Calculated properties

We ran LAK on r2SCAN geometries on 3C-SiC:Tl (F-43m, 1.56% of C sites, [Tl] = 7.6×10²⁰ cm⁻³) (periodic charge-neutral doping, pristine r2SCAN lattice constants, SOC not included) (remark: not checked against measurements) and found that its calculated doping-induced change in the separation of the host-like conduction and valence band edges is 0.082 eV.
We ran HSE06 on r2SCAN geometries on diamond:Sb (Fd-3m host, 0.781% Sb occupancy of the C sites, 1.4×10²¹ dopants per cm³) (periodic charge-neutral doping, pristine r2SCAN lattice constants, SOC not included) (remark: this method missed its lab check) and found that its calculated doping-induced change in the separation of the host-like conduction and valence band edges is -0.228 eV.
When 2H-stacked MoS2 (P63/mmc) in which carbon substitutes for 2.08% of the sulfur atoms (impurity density 7.7×10²⁰ cm⁻³) (bulk layered material, ordered neutral dopants, lattice constants fixed at pristine r2SCAN+rVV10 values, SOC neglected) is calculated with HSE06 on r2SCAN+rVV10 geometries (remark: not checked against measurements; other states lie between the host-like edges), the calculated doping-induced change in the separation of the host-like conduction and valence band edges is 0.246 eV and the calculated occupied–unoccupied gap of the doped cell on the sampled k-grid is 1.001 eV.
When In-substituted AlN (P63mc, Al-site dopant fraction 2.78%, dopant concentration 1.3×10²¹ cm⁻³) (periodic charge-neutral doping, pristine r2SCAN lattice constants, SOC not included) is calculated with HSE06 on r2SCAN geometries (remark: this method missed its lab check), the calculated doping-induced change in the separation of the host-like conduction and valence band edges is -0.203 eV.
We ran LAK on r2SCAN geometries on Si3Ge (P-4m2) with Tl on 3.12% of the Ge sites (3.8×10²⁰ cm⁻³) (ordered alloy, periodic array of neutral dopants, at the undoped r2SCAN lattice, no spin-orbit coupling) (remark: the same calculation in HSE06 missed its lab check) and found that its calculated doping-induced change in the separation of the host-like conduction and valence band edges is -0.171 eV.
We ran LAK on r2SCAN geometries on heavily phosphorus-doped GaAs (F-43m, 1.4×10²¹ dopant atoms/cm³ on 6.25% of the arsenic sites) (periodic charge-neutral doping, pristine r2SCAN lattice constants, SOC not included) (remark: the same calculation in HSE06 missed its lab check) and found that its calculated doping-induced change in the separation of the host-like conduction and valence band edges is 0.021 eV.
When InAlP2 (space group P-4m2) in which Si replaces 3.12% of the Al atoms (3.4×10²⁰ cm⁻³) (long-range-ordered alloy, regularly spaced neutral dopants, constrained to the pristine r2SCAN cell, no SO coupling) is calculated with LAK on r2SCAN geometries (remark: the same calculation in HSE06 missed its lab check), the calculated doping-induced change in the separation of the host-like conduction and valence band edges is -0.027 eV.
When substitutionally Hf-doped Zn2SnO4 (P4122) (25% of Sn sites, 3.1×10²¹ cm⁻³) (periodic charge-neutral doping, pristine r2SCAN lattice constants, SOC not included) is calculated with TASK on r2SCAN geometries (remark: the same calculation in HSE06 missed its lab check), the calculated doping-induced change in the separation of the host-like conduction and valence band edges is 0.328 eV.